At the TASK on r2SCAN+rVV10 geometries level, a ferroelectric Pca2_1 Hf₀.₅Zr₀.₅O₂(001) film sandwiched between Ti-terminated TiN(111) electrodes under short-circuit conditions (8 cation planes thick, ordered alloy, rock-salt TiN strained to fit the film, abrupt single-domain model, polarization counted from cubic fluorite, with Zr in place of all the outermost cations at its top interface, polarized away from the top interface) (remark: not checked against measurements; the film became distorted at an interface; the reference film became distorted at an interface) shows a Δ(E_CBM − E_F) at the top interface relative to the stoichiometric termination of 0.03 eV.

According to RPBE on r2SCAN+rVV10 geometries, a shorted capacitor of polar (Pca21) Hf0.5Zr0.5O2 (001) between RuAl(110) electrodes (8 cation planes thick, ordered alloy, CsCl-type RuAl strained to fit the film, abrupt single-domain model, polarization counted from cubic fluorite, with 1/2 O removed and 1/2 N added for each outermost cation at its top interface, polarized toward the top interface) (remark: not checked against measurements) has a Δ(E_CBM − E_F) at the top interface relative to the stoichiometric termination of -0.03 eV.

According to PBEsol on r2SCAN+rVV10 geometries, a Pca2_1 Hf₀.₅Zr₀.₅O₂(001) ferroelectric capacitor with Si-terminated CoSi₂(001) electrodes under short-circuit boundary conditions (8 cation planes thick, ordered alloy, fluorite-type CoSi2 strained to fit the film, abrupt single-domain model, polarization counted from cubic fluorite, with 1/2 O removed and 1/2 N added for each outermost cation at its top interface, polarized away from the top interface) (remark: not checked against measurements; the electrode is strained by up to 5.1%) has a Δ(E_CBM − E_F) at the top interface relative to the stoichiometric termination of -0.02 eV.

According to PBEsol on r2SCAN+rVV10 geometries, a shorted capacitor of wurtzite Al0.67Sc0.33N (0001) between W(110) electrodes (8 cation planes thick, ordered alloy with zigzag chains of the rarer cation, bcc W strained to fit the film, abrupt single-domain model, with 2/3 N added for each outermost cation at its top interface, polarized toward the top interface) (remark: not checked against measurements) has a Δ(E_CBM − E_F) at the top interface relative to the stoichiometric termination of 0.48 eV.

According to r2SCAN+rVV10, a shorted BaTiO₃-based FeCAP (P4mm phase, (001) orientation) with Pt(001) electrodes (17 cation planes, BaO-terminated, fcc Pt strained to the film, abrupt single-domain model, Sr in place of all the outermost cations at the top interface, polarized toward the top interface) (remark: not checked against measurements) has a Δ(E_CBM − E_F) at the top interface relative to the stoichiometric termination of -0.49 eV.

According to TASK on r2SCAN+rVV10 geometries, a ferroelectric Pca2_1 Hf₀.₅Zr₀.₅O₂(001) film sandwiched between O-terminated RuO₂(100) electrodes under short-circuit conditions (8 cation planes thick, ordered alloy, rutile RuO2 strained to fit the film, abrupt single-domain model, polarization counted from cubic fluorite, with 1 O added for each outermost cation at its top interface, polarized away from the top interface) (remark: not checked against measurements; sensitive to spin; sensitive to spin in the reference capacitor; the reference film became distorted at an interface) has a Δ(E_CBM − E_F) at the top interface relative to the stoichiometric termination of 0.22 eV.

At the PBEsol on r2SCAN+rVV10 geometries level, a shorted capacitor of polar (Pca21) Hf0.5Zr0.5O2 (111) between Ir(111) electrodes (6 cation planes thick, ordered alloy, fcc Ir strained to fit the film, abrupt single-domain model, polarization counted from cubic fluorite, with 1 O added for each outermost cation at its top interface, polarized toward the top interface) (remark: not checked against measurements) shows a Δ(E_CBM − E_F) at the top interface relative to the stoichiometric termination of 0.75 eV.

According to TASK on r2SCAN+rVV10 geometries, a shorted MIM capacitor with a wurtzite Al₀.₆₇Sc₀.₃₃N(0001) dielectric and Mo(110) electrodes (8 cation planes thick, ordered alloy with zigzag chains of the rarer cation, bcc Mo strained to fit the film, single domain, with Si in place of all the outermost cations at its top interface, polarized away from the top interface) (remark: not checked against measurements; an interface reacted) has a Δ(E_CBM − E_F) at the top interface relative to the stoichiometric termination of -0.16 eV.

At the RPBE on r2SCAN+rVV10 geometries level, an orthorhombic (Pca2_1) Hf₀.₅Zr₀.₅O₂(001) ferroelectric capacitor with Mo(110) electrodes at zero bias (8 cation planes thick, ordered alloy, bcc Mo strained to fit the film, abrupt single-domain model, polarization counted from cubic fluorite, with Hf in place of all the outermost cations at its top interface, polarized toward the top interface) (remark: not checked against measurements) shows a Δ(E_CBM − E_F) at the top interface relative to the stoichiometric termination of 0.02 eV.

According to RPBE on r2SCAN+rVV10 geometries, an orthorhombic (Pca2_1) ZrO₂(001) ferroelectric capacitor with W(110) electrodes at zero bias (8 cation planes thick, bcc W strained to fit the film, abrupt single-domain model, polarization counted from cubic fluorite, with 1/2 N added for each outermost cation at its top interface, polarized toward the top interface) (remark: not checked against measurements) has a Δ(E_CBM − E_F) at the top interface relative to the stoichiometric termination of -0.43 eV.

According to r2SCAN+rVV10, an orthorhombic (Pca2_1) HfO₂(001) ferroelectric capacitor with W(110) electrodes at zero bias (8 cation planes thick, bcc W strained to fit the film, abrupt single-domain model, polarization counted from cubic fluorite, with 1 O added for each outermost cation at its top interface, polarized toward the top interface) (remark: not checked against measurements) has a Δ(E_CBM − E_F) at the top interface relative to the stoichiometric termination of -0.59 eV.

At the RPBE on r2SCAN+rVV10 geometries level, a shorted MIM capacitor with a wurtzite Al₀.₆₇Sc₀.₃₃N(0001) dielectric and Pt(111) electrodes (8 cation planes thick, ordered alloy with zigzag chains of the rarer cation, fcc Pt strained to fit the film, abrupt single-domain model, with 1 N removed and 1 O added for each outermost cation at its top interface, polarized toward the top interface) (remark: not checked against measurements; a band edge is near the Fermi level in r2SCAN+rVV10, so carriers may spill into the film) shows a Δ(E_CBM − E_F) at the top interface relative to the stoichiometric termination of -2.12 eV.

At the PBEsol on r2SCAN+rVV10 geometries level, a wurtzite-phase Al₀.₆₇Sc₀.₃₃N (0001) layer between two grounded Ru (0001) contacts (8 cation planes thick, ordered alloy with zigzag chains of the rarer cation, hcp Ru strained to fit the film, abrupt single-domain model, with 1 N added for each outermost cation at its top interface, polarized toward the top interface) (remark: not checked against measurements) shows a Δ(E_CBM − E_F) at the top interface relative to the stoichiometric termination of 0.19 eV.

At the PBEsol on r2SCAN+rVV10 geometries level, a metal-ferroelectric-metal stack of (111)-oriented Pca2_1 Hf₀.₅Zr₀.₅O₂ and Pt(111) electrodes at zero bias (6 cation planes thick, ordered alloy, fcc Pt strained to fit the film, abrupt single-domain model, polarization counted from cubic fluorite, with 1/2 N added for each outermost cation at its top interface, polarized away from the top interface) (remark: not checked against measurements; an electrode reconstructed; an electrode reconstructed in the reference capacitor) shows a Δ(E_CBM − E_F) at the top interface relative to the stoichiometric termination of 0.42 eV.